Simulation summary

With r²SCAN, we obtain for Th2Co17 [R-3m] a fractional change in magnetic moment per fractional change in volume of 0.79 and a B of 160 GPa. With r2SCAN+rVV10, we obtain for C₁₂H₁₂Eu₂O₁₆ [P1̄] a fractional change in magnetic moment per fractional change in volume of 0.09 and a B of 25.1 GPa. With r²SCAN, we obtain for Zr4FePd [P4/mcc] a fractional change in magnetic moment per fractional change in volume of 3.04 and a B of 109 GPa. With r²SCAN, we obtain for cubic cobalt diselenide [Pa3̄] a fractional change in magnetic moment per fractional change in volume of 1.19 and a B of 92.0 GPa. With r²SCAN, we obtain for ErFe₄Ge₂ [Pnnm] (remark: 4f moments left out) a fractional change in magnetic moment per fractional change in volume of 0.79 and a B of 123 GPa. With r2SCAN+U, we obtain for thallium purple bronze TlMo₆O₁₇ a fractional change in magnetic moment per fractional change in volume of 1.19 and a B of 56.4 GPa. Calculations on Nb4VW3 [Pmmm] with r²SCAN yield a fractional change in magnetic moment per fractional change in volume of 4.12 and a B of 207 GPa. With r²SCAN, we obtain for TiCuIn [Cmcm] a fractional change in magnetic moment per fractional change in volume of 7.88 and a B of 108 GPa. Calculations on SrLaMnO₄ [I4mm] with r2SCAN+U yield a fractional change in magnetic moment per fractional change in volume of 0.24 and a B of 148 GPa. Calculations on CoRu₄Al₅ [P4/mmm] with r²SCAN yield a fractional change in magnetic moment per fractional change in volume of 6.62 and a B of 207 GPa. Calculations on Ni₃Pt [Pmmn] with r²SCAN yield a fractional change in magnetic moment per fractional change in volume of 0.79 and a B of 214 GPa. With r²SCAN, we obtain for Sc₄Co₂RhGa [R3̄m] a fractional change in magnetic moment per fractional change in volume of 1.20 and a B of 104 GPa. Calculations on Co₃NiAl₄ [P4/mmm] with r²SCAN yield a fractional change in magnetic moment per fractional change in volume of 2.83 and a B of 177 GPa. With r²SCAN, we obtain for Fe₂WAl [Fm3̄m] a fractional change in magnetic moment per fractional change in volume of 2.71 and a B of 184 GPa. Calculations on Sc₃MnGa₃ [C2/m] with r²SCAN yield a fractional change in magnetic moment per fractional change in volume of 0.61 and a B of 83.1 GPa. Calculations on SrLa₂Sb₂ [P4/mbm] with r2SCAN+rVV10 yield a fractional change in magnetic moment per fractional change in volume of 1.02 and a B of 50.9 GPa. With r²SCAN, we obtain for VFe₆Al [P4/mmm] a fractional change in magnetic moment per fractional change in volume of 0.88 and a B of 153 GPa. Calculations on KMnH₂BP₂O₉ [P2₁/c] with r2SCAN+U yield a fractional change in magnetic moment per fractional change in volume of 0.01 and a B of 49.2 GPa. Calculations on Ni₂Rh₅Pt [I4/mmm] with r²SCAN yield a fractional change in magnetic moment per fractional change in volume of 1.32 and a B of 252 GPa. Calculations on Ba₃AgAl [P2₁/m] with r²SCAN yield a fractional change in magnetic moment per fractional change in volume of 0.78 and a B of 16.5 GPa. With r²SCAN, we obtain for Eu₅Si₃ [I4/mcm] a fractional change in magnetic moment per fractional change in volume of 0.00 and a B of 38.6 GPa. With r²SCAN, we obtain for FeRh₅ [Cmmm] a fractional change in magnetic moment per fractional change in volume of 0.62 and a B of 254 GPa. With r²SCAN, we obtain for Fe₅RhAl₆ [Cmmm] a fractional change in magnetic moment per fractional change in volume of 1.33 and a B of 146 GPa. With r²SCAN, we obtain for MgFeRuP2 [I-4m2] a fractional change in magnetic moment per fractional change in volume of 7.45 and a B of 143 GPa.